Calculated properties

r2SCAN run on Zr₂HfMgC (P4/mmm) finished: interband ε2 (3 eV) = 13, interband ε2 (5 eV) = 6.8
r2SCAN run on Ir₆RuV (P4/mmm) finished: interband ε2 (0.5 eV) = 181, interband ε2 (0.75 eV) = 105, interband ε2 (1 eV) = 66, interband ε2 (1.25 eV) = 51, interband ε2 (1.5 eV) = 47, interband ε2 (2 eV) = 43
r2SCAN run on Sm2Pd2Cd (P4/mbm) finished: interband ε2 (0.5 eV) = 70, interband ε2 (0.75 eV) = 63, interband ε2 (1 eV) = 41, interband ε2 (1.25 eV) = 24, interband ε2 (1.5 eV) = 18, interband ε2 (2 eV) = 12
r2SCAN run on SnIn₄Mg₁₅ (P4/mmm) finished: interband ε2 (3 eV) = 7.5, interband ε2 (5 eV) = 1.2
r2SCAN run on Mg₂₃Ce₆Sb (Fm-3m) finished: interband ε2 (3 eV) = 11, interband ε2 (5 eV) = 2.9
r2SCAN run on SrMo6S8 (R-3) finished: interband ε2 (3 eV) = 13, interband ε2 (5 eV) = 11
r2SCAN run on Zn₂CoTa (P4mm) finished: interband ε2 (3 eV) = 16, interband ε2 (5 eV) = 12
r2SCAN run on Ba2Pd5Au12 (R-3m) finished: interband ε2 (3 eV) = 12, interband ε2 (5 eV) = 4.6
r2SCAN run on Sc3OS (Cmcm) finished: interband ε2 (3 eV) = 5.5, interband ε2 (5 eV) = 5.2
r2SCAN+rVV10 run on SnGaTlSe₃ (Cmcm) finished: interband ε2 (0.5 eV) = 0.61, interband ε2 (0.75 eV) = 3.8, interband ε2 (1 eV) = 5.5, interband ε2 (1.25 eV) = 4.8, interband ε2 (1.5 eV) = 4.0, interband ε2 (2 eV) = 7.5
r2SCAN run on TiWTc (Cmcm) finished: interband ε2 (0.5 eV) = 31, interband ε2 (0.75 eV) = 23, interband ε2 (1 eV) = 25, interband ε2 (1.25 eV) = 29, interband ε2 (1.5 eV) = 27, interband ε2 (2 eV) = 33
r2SCAN run on Ca2Cu3Si (R-3m) finished: interband ε2 (0.5 eV) = 100, interband ε2 (0.75 eV) = 52, interband ε2 (1 eV) = 41, interband ε2 (1.25 eV) = 24, interband ε2 (1.5 eV) = 16, interband ε2 (2 eV) = 11